Calculated properties

Q: What does GGA-PBEsol give for Ir3Ni in P-6m2?
A: The volume is 13 Å³/atom.

Task: estimate the GGA-PBEsol result for the neutral Bi self-interstitial (Bi<sub>i</sub>) in BiAuAs in P2<sub>1</sub>3 (vs. pure elements, 24 atoms/cell).
Answer: defect formation energy 2.4 eV

Q: What does GGA-PBEsol give for Cu substituting for Si (site 1 of 2) in SiO2 in C2/c (1 in 12)?
A: The calculated widest gap near the Fermi level is 4.445 eV and the calculated gap between filled and empty levels is 0.403 eV.
When undoped SiO2 (phase not stated) is measured, the band gap is 9.0 eV (300 K).

Task: estimate the GGA-PBEsol result for a (001)-oriented film of Pd<sub>2</sub>Te (thickness ≈ 12 Å, Ni substituted for the outermost Pd).
Answer: density of states within about 0.2 eV of the Fermi level 0.702 states/eV per atom

Task: estimate the r²SCAN result for a Mn-for-Sc substitution (Mn<sub>Sc</sub>) in V<sub>2</sub>Sc<sub>2</sub>O<sub>7</sub> in C2/m (1 out of 6).
Answer: net spin moment of the cell 10 μB and largest spin moment on one atom 4.132 μB

Q: What does HSE give for a (11-20)-oriented ordered Cs<sub>0.5</sub>K<sub>0.5</sub>CdP surface in P-3m1 (8.8 Å thick layer)?
A: The ionization energy is 3.9 eV.

Q: What does vdW-DF-cx give for a neutral Ru vacancy (VRu) in RuZr<sub>5</sub> in P4/mmm (Zr-rich limit, 24-atom supercell) (remark: doubtful: it includes the strain energy of another functional's geometry)?
A: The defect formation energy is 1.0 eV.

Task: estimate the HSE result for a neutral N vacancy (VN) in AlTi<sub>4</sub>SiN<sub>2</sub> in P-6m2 (vs. pure elements, 32 atoms/cell) (remark: doubtful: it includes the strain energy of another functional's geometry).
Answer: defect formation energy 4.4 eV

Q: What does r²SCAN0 give for neutral Ga on the Al site (GaAl) (site 2 of 2) in ordered Ga<sub>0.75</sub>Al<sub>0.25</sub>As in R3m (48-atom supercell)?
A: The calculated widest gap near the Fermi level is 2.378 eV and the calculated gap between filled and empty levels is 2.378 eV.
When Ga0.75Al0.25As (alloy, F-43m) is measured, the band gap is 1.81 eV (film, 300 K, direct, reflectivity).

Task: estimate the r²SCAN+rVV10 result for a (11-20)-oriented Cd<sub>3</sub>S<sub>2</sub>Te surface in P3m1 (8.5 Å thick layer).
Answer: electron affinity 4.1 eV

Task: estimate the HSE result for neutral Sc on the In site (ScIn) (site 3 of 4) in GaIn<sub>4</sub>ScN<sub>6</sub> in Cm (36-atom supercell).
Answer: mean outward shift of the defect site's first shell of neighbours -0.051 Å and largest shift of a host atom 0.069 Å

Task: estimate the r²SCAN+D3(BJ) result for a nanosheet of HfSbSe<sub>4</sub> in C2/m (thickness of 2 layers).
Answer: mean distance to the nearest neighbour 2.690 Å, height between the outermost atoms 9.368 Å and mean spacing of the layers 6.189 Å